Relaxed structures from a DFT study of the gas-phase protolysis IrCl3 + CH3CH(CH3)OH → Ir(CH3CH(CH3)O)Cl2 + HCl

They can include metastable forms and fragments. Learned potentials proposed many of the starting structures.

A free molecule (3 C, 2 Cl, 7 H, 1 Ir and 1 O atoms, singlet), relaxed in ωB97X-D3(BJ):
14
pbc="F F F"
Ir -0.753 -2.127 -0.189
C -0.353 1.102 -0.992
H 0.242 0.392 -1.587
H -1.358 1.174 -1.433
H 0.125 2.091 -1.051
C -0.431 0.654 0.459
H -1.026 1.378 1.041
C 0.926 0.458 1.117
H 0.81 0.083 2.145
H 1.462 1.418 1.156
H 1.536 -0.259 0.548
O -1.216 -0.562 0.565
Cl -0.867 -2.459 -2.35
Cl 0.901 -3.341 0.571

A free molecule (3 C, 2 Cl, 7 H, 1 Ir and 1 O atoms, triplet), relaxed in ωB97X-D3(BJ):
14
pbc="F F F"
Ir 1.01 1.91 1.392
C 0.245 -0.104 -1.385
H -0.5 0.584 -1.814
H 1.228 0.39 -1.386
H 0.307 -0.997 -2.028
C -0.154 -0.506 0.026
H 0.629 -1.149 0.465
C -1.504 -1.201 0.102
H -1.478 -2.138 -0.475
H -1.76 -1.441 1.145
H -2.294 -0.556 -0.315
O -0.223 0.664 0.864
Cl 1.7 3.92 2.002
Cl 2.793 0.625 1.407

The reactants' complex (3 C, 3 Cl, 8 H, 1 Ir and 1 O atoms, triplet), relaxed in ωB97X-D3(BJ):
16
pbc="F F F"
Ir -0.138 -1.967 1.543
Cl -0.059 -0.734 3.435
Cl -0.948 -3.73 2.573
Cl -0.153 -3.042 -0.433
C 1.188 1.453 -0.946
H 1.033 1.819 -1.972
H 0.989 2.292 -0.257
H 2.24 1.148 -0.841
C 0.254 0.289 -0.674
H 0.485 -0.56 -1.33
C -1.221 0.633 -0.755
H -1.839 -0.251 -0.541
H -1.465 0.985 -1.769
H -1.481 1.433 -0.042
O 0.562 -0.233 0.665
H 0.554 0.466 1.343
